DFT results

Compound  Space group  System  Theory  Remark  Result
LaBi3  I4/mmm, no. 139  (100)-oriented surface, d_slab = 9.4 Å  r2SCAN+SOC  -  N(E) within ~0.2 eV of EF 0.680 states/eV per atom
SrIrCoO6  P312, no. 149  -  SG4  -  N(E) within ~0.2 eV of EF 0.817 states/eV per atom; Voigt–Reuss–Hill shear modulus 40.87 GPa; Hill Young's modulus EH 108.2 GPa; elastic constant C11 224.5 GPa; elastic constant C12 124.6 GPa; elastic constant C13 56.79 GPa
LaCu2SnSb  P4/nmm, no. 129  -  BEEF-vdW  -  N(E) within ~0.2 eV of EF 0.165 states/eV per atom
Co2PtSi2  P4/mbm, no. 127  (100)-oriented surface, d_slab = 6.6 Å  DFT (PBEsol)  -  N(E) within ~0.2 eV of EF 0.728 states/eV per atom; spin polarisation in the vicinity of the Fermi level -4.80 %; max. atomic spin moment ms 0.664 μB
VZrCN  R-3m  -  HSE06 hybrid DFT  -  N(E) within ~0.2 eV of EF 0.353 states/eV per atom
Mg3TaPd4  P4/mmm, no. 123  -  HSE12s  -  N(E) within ~0.2 eV of EF 0.387 states/eV per atom
ReFeP  Pnma, no. 62  (010)-oriented surface, d_slab = 3.7 Å  DFT-LDA  -  N(E) within ~0.2 eV of EF 1.240 states/eV per atom; spin polarisation in the vicinity of the Fermi level -51.55 %; max. atomic spin moment ms 2.318 μB
LaZnAsN  R3m, no. 160  (11-20)-oriented surface, d_slab = 7.9 Å  HSE06 hybrid DFT  -  N(E) within ~0.2 eV of EF 0.369 states/eV per atom
Sc2Al3Ge2  -  film, in (100) orientation,, about 10 Å thick, orientation given in the ordered crystal's axes, with indium in place of the outermost aluminum  DFT-LDA  -  N(E) within ~0.2 eV of EF 0.494 states/eV per atom
HfVAu4  P4/mmm, no. 123  -  DFT-LDA  -  N(E) within ~0.2 eV of EF 0.815 states/eV per atom; spin polarisation in the vicinity of the Fermi level 58.65 %; max. atomic spin moment ms 1.584 μB
Sc2Pt2In  P4/mbm  -  DFT (PBEsol)  doubtful  N(E) within ~0.2 eV of EF 0.572 states/eV per atom
IrRhCoCu  P3m1, no. 156  (11-20)-oriented surface, d_slab = 7.9 Å  DFT (PBEsol)  -  N(E) within ~0.2 eV of EF 1.270 states/eV per atom; spin polarisation in the vicinity of the Fermi level -12.32 %; max. atomic spin moment ms 1.888 μB
SrCuGaN  P4/nmm, no. 129  (100)-oriented surface, d_slab = 7.5 Å  rev-vdW-DF2  doubtful  N(E) within ~0.2 eV of EF 0.265 states/eV per atom
PtAuAg2  Pmm2, no. 25  (110)-oriented surface, d_slab = 6.9 Å  r2SCAN meta-GGA  -  N(E) within ~0.2 eV of EF 0.339 states/eV per atom
Y2IrNi  P21/m, no. 11  (010)-oriented surface, d_slab = 4.1 Å  r2SCAN+rVV10  doubtful  N(E) within ~0.2 eV of EF 0.799 states/eV per atom
TaSnS4  C2/m  sheet, 3 layers  mBEEF  -  N(E) within ~0.2 eV of EF 0.402 states/eV per atom
AgGeSiP3  Cm, no. 8  (010)-oriented surface, d_slab = 5.6 Å  r2SCAN+SOC  -  N(E) within ~0.2 eV of EF 0.366 states/eV per atom
LaScPt2Zn  I-4m2  (100) surface, 4.1 Å film  r2SCAN meta-GGA  -  N(E) within ~0.2 eV of EF 0.768 states/eV per atom
NbCo2B2  Cmc21, no. 36  (010)-oriented surface, d_slab = 19.0 Å  BLYP  -  N(E) within ~0.2 eV of EF 0.739 states/eV per atom
Sc2SbS  R3m, no. 160  -  DFT (PBEsol)  -  N(E) within ~0.2 eV of EF 0.752 states/eV per atom; average band velocity magnitude at EF 3.277 10⁵ m/s; Voigt–Reuss–Hill shear modulus 35.13 GPa; Hill Young's modulus EH 92.59 GPa; elastic constant C11 100.9 GPa; elastic constant C12 60.22 GPa
Y3Zn2Ga  P-3m1  -  r2SCAN meta-GGA  -  N(E) within ~0.2 eV of EF 0.720 states/eV per atom
LuHCl  R-3m, no. 166  freestanding sheet, 2-layer slab  rVV10  -  N(E) within ~0.2 eV of EF 0.145 states/eV per atom
SrScPd2Al  I-4m2  (100) surface, 8.5 Å film  DFT (PBEsol)  doubtful  N(E) within ~0.2 eV of EF 0.752 states/eV per atom
ScAu3  Pmmn  (001) surface, 10.0 Å film  TM  -  N(E) within ~0.2 eV of EF 0.467 states/eV per atom
Ni3Te2Se4  C2/m, no. 12  -  DFT-LDA  -  N(E) within ~0.2 eV of EF 0.564 states/eV per atom
TaNbWRu  F-43m, no. 216  (110)-oriented surface, d_slab = 9.0 Å  WC  -  N(E) within ~0.2 eV of EF 0.761 states/eV per atom
Ti5Au2Al  I4/mmm, no. 139  (100)-oriented surface, d_slab = 10.0 Å  r2SCAN+SOC  -  N(E) within ~0.2 eV of EF 1.101 states/eV per atom
HfPtCuIn  F-43m, no. 216  (110)-oriented surface, d_slab = 9.1 Å  TM  doubtful  N(E) within ~0.2 eV of EF 0.555 states/eV per atom
NaCl-type GaTe  -  (001)-oriented surface, d_slab = 17.4 Å  SCAN  -  N(E) within ~0.2 eV of EF 0.354 states/eV per atom
Sn4SbAs2  I-42m  -  r2SCAN+D3(BJ)  -  N(E) within ~0.2 eV of EF 0.318 states/eV per atom
Sc2W2C3  C2/m, no. 12  -  WC  -  N(E) within ~0.2 eV of EF 0.333 states/eV per atom
MnFe4  I4/mmm, no. 139  (001)-oriented surface, d_slab = 7.0 Å  DFT-LDA  -  N(E) within ~0.2 eV of EF 1.550 states/eV per atom; spin polarisation in the vicinity of the Fermi level 4.27 %; max. atomic spin moment ms 2.752 μB